Computed values

Task: estimate the DFT-r2SCAN result for Sb substituting for Te (site 2 of 2) in Pt₂SSe₂Te [Pm] (1 in 4) (remark: doubtful: it includes the strain energy of another functional's geometry).
Answer: substitution energy 0.11 eV

Task: estimate the DFT-HSE06 result for a (110) film of intermetallic CaLaPdAu (about 10 Å thick, with Cu for the outermost Au).
Answer: density of states within about 0.2 eV of the Fermi energy 0.631 states/eV per atom

Q: What does MS-B86bl give for a neutral Pd-on-Bi antisite (4-fold site) in Sr2Pd4GeBi3 [P-4m2] (30-atom cell, from the pure elements) (remark: doubtful: it includes the strain energy of another functional's geometry)?
A: The formation energy is 0.60 eV.

Q: What does DFT-PBEsol give for MgCdZnTe3 [Imm2]?
A: The formation enthalpy is -0.52 eV atom⁻¹.

Q: What does PET-OMat-S (machine-learned potential) give for neutral antisite In on the Mg sublattice (site 1 of 4) in intermetallic Sr₂Mg₅In₃ [P4̄m2] (30-atom cell, from the pure elements)?
A: The formation energy is -0.53 eV.

Q: What does MACE-MPA-0 (machine-learned potential) give for a neutral B interstitial in Mg4YPt2 [P42/mnm] (28-atom cell, from the pure elements)?
A: The formation energy is 1.10 eV.

Q: What does DFT-PBEsol give for the (110) facet of intermetallic MnFeNi₂ [Pmmm] (6.0 Å film) (remark: not the ground state)?
A: The work function Φ is 4.84 eV.

Task: estimate the r²SCAN+D3(BJ) result for In substituting for Zn in ZnMgSi₂O₆ [C2/c] (1 in 4).
Answer: total magnetization of the cell 1 μ_B and largest on-site spin moment 0.170 μ_B

Task: estimate the DFT-r2SCAN result for a neutral Pd-site vacancy (next to 3 Tl and 6 Y) in intermetallic YPdTl [P31m] (27-atom cell).
Answer: avg. 1NN radial relaxation around the defect (+ outward, − inward) -0.001 angstrom and greatest distance moved by any host atom 0.162 angstrom

Task: estimate the DFT-PBEsol result for Mg substituting for Sc in scandium oxyfluoride (ScOF) [Fddd] (1 in 8).
Answer: substitution energy 5.03 eV

Q: What does HISS give for Fe substituting for Co (site 1 of 2) in kotoite-type Co₃B₂O₆ (1 in 12) (remark: not the ground state; doubtful: the cell isn't fully relaxed)?
A: The calculated largest energy gap near the Fermi level is 4.492 eV, the calculated E_gap (HOMO-LUMO) is 4.492 eV, the total magnetization of the cell is 37 μ_B and the largest on-site spin moment is 3.604 μ_B.

Q: What does HSE12s give for the (101̄0) facet of intermetallic Nb₂Cu₃Al [P6₃/mmc] (4.3 Å film)?
A: The magnetization M is 0.00 μB per atom.

Task: estimate the rev-vdW-DF2 result for a sheet of BiSb₃Te₆ [Pm] (1 layer).
Answer: electron affinity χ 4.51 eV

Task: estimate the DFT-r2SCAN result for Si substituting for N (site 2 of 2) in magnesium hafnium titanium nitride Mg₃HfTi₂N₆ [C2/m] (1 in 18).
Answer: unit-cell parameter a 5.400 angstrom, cell parameter along the b axis 9.415 angstrom, unit cell dimension c 5.432 angstrom, mean dopant-site bond length (CN = 6) 2.425 angstrom and change in average atomic volume 5.668 %

Q: What does PET-OMat-S (machine-learned potential) give for Ag₂GeSTe₂ [Cmc2₁]?
A: The volume per atom is 28.7 A^3/atom.

Q: What does DFT-HSE06 give for the (110) facet of barium gallium silicide Ba₃Ga₂Si₄ [C2/m] (7.9 Å film)?
A: The density of states within about 0.2 eV of the Fermi energy is 0.300 states/eV per atom.

Task: estimate the DFT-r2SCAN result for a neutral Cr vacancy in TiCrN [P4/nmm] (24-atom cell, from the pure elements) (remark: doubtful).
Answer: formation energy 1.26 eV

Task: estimate the DFT-HSE06 result for K substituting for Rb in cubic elpasolite HoNaRb₂F₆ (1 in 6) (remark: doubtful).
Answer: calculated largest energy gap near the Fermi level 7.321 eV and calculated E_gap (HOMO-LUMO) 7.321 eV

Q: What does DFT-r2SCAN give for Au substituting for Mo in A15 IrMo₃ (1 in 24)?
A: The unit-cell parameter a is 4.975 angstrom, the mean dopant-site bond length (CN = 14) is 2.891 angstrom and the change in average atomic volume is 0.452 %.

Task: estimate the DFT-r2SCAN result for the (100) facet of yttrium platinum gallium germanide YPt₂GaGe [P4/nmm] (6.2 Å film).
Answer: mean nearest-neighbour (NN) spacing 2.582 angstrom, z_max − z_min of the slab's atomic positions 4.891 angstrom and shortest interatomic distance d_min 2.401 angstrom

Q: What does PET-OMat-S (machine-learned potential) give for Zn substituting for Al (site 3 of 8) in intermetallic Ti₂TaMoAl₈ [Pmm2] (1 in 16)?
A: The substitution energy is 0.27 eV.

Q: What does DFT-PBEsol give for a (010) film of FePd5 (about 11 Å thick, with Cu for the outermost Pd)?
A: The calculated energy band gap is 0.00 eV.

Q: What does vdW-DF-C09 give for La substituting for Sr in Sr2Pt4GaAl3 [C222] (1 in 6) (remark: doubtful: it includes the strain energy of another functional's geometry)?
A: The substitution energy is -0.32 eV.

Q: What does r²SCAN+D3(BJ)-ATM give for the (100) facet of CrB-type niobium monoboride (4.9 Å film)?
A: The surface formation energy is 4.24 J/m^2.